Computed values

r2SCAN meta-GGA run on Cd6SeSTe4 in P3, No. 143, -1.2% [1-100] uniaxial strain finished: hole mass (harmonic mean over directions) = 0.256 m_e, energy relative to the unstrained cell = 0.698 meV/atom, uniaxial stress, positive in tension = -0.502 GPa
rVV10 run on ordered Sn0.5Ge0.5Te in Pmc21, No. 26 finished: bulk modulus = 24 GPa
DFT (PBEsol) run on ordered Sn0.5Ge2.5N4 in Pm, No. 6, (001) plane strained biaxially by -3.6% finished: calculated band gap = 1.61 eV
HSE06 hybrid DFT run on ordered Sc0.5In0.25Al0.25N in P2/m, No. 10 finished: calculated smallest direct gap = 2.723 eV
SevenNet-l3i5 (machine-learned potential) run on LaLuAl2O6 in I-42m, No. 121 finished: lowest optical phonon at the zone centre (negative if imaginary) = -153.5 cm⁻¹
DFT (PBEsol) run on PdCoSi4 in P4/mmm, No. 123, (001) plane strained biaxially by +1.5% finished: lattice constant a = 3.842 Å, lattice constant c = 5.728 Å, density = 5.453 g/cm³, mean distance to the nearest neighbour = 2.347 Å, shortest distance from Co to its first shell of neighbours = 2.321 Å, longest distance from Co to its first shell of neighbours = 2.321 Å
DFT (PBEsol) run on ordered Bi2S1.5Te1.5, 2D sheet, in-plane strain: +1.6%, biaxial (remark: doubtful) finished: hole mass (harmonic mean over directions) = 0.277 m_e
PBE+D3(BJ) run on CuGaO2 in P4mm, No. 99 finished: lattice constant a = 3.935 Å, density = 5.569 g/cm³, mean distance to the nearest neighbour = 1.996 Å; vs measured: CuGaO2 (R-3m): density = 6.034 g/cm³ (X-ray)
r²SCAN+rVV10 run on TiNbRu2 in Fm-3m, No. 225 finished: energy of formation = -0.51 eV/atom
DFT-LDA run on MoReTe4 in Cm, +0.75% shear strain between [010] and [100] finished: calculated band gap = 0.00 eV
MACE-MPA-0 (machine-learned potential) run on HfSTe, sheet, -0.5% biaxial strain in its plane finished: lowest optical phonon at the zone centre (negative if imaginary) = 96.33 cm⁻¹
r²SCAN+rVV10 run on GeSn2C2 in Imm2, No. 44, at a pressure of 0.5 GPa (remark: doubtful: the average over energy may be far from the value at the Fermi level itself, and can even change the other way) finished: density of states within about 0.2 eV of the Fermi level = 0.288 states/eV per atom